Computed values

r²SCAN predicts that the Heusler ScAu2Al(110) surface has an E_vac − E_F of 3.99 eV.
r²SCAN gives the (111) surface of LiSc2Tc [Fm-3m] an E_vac − E_F of 3.06 eV.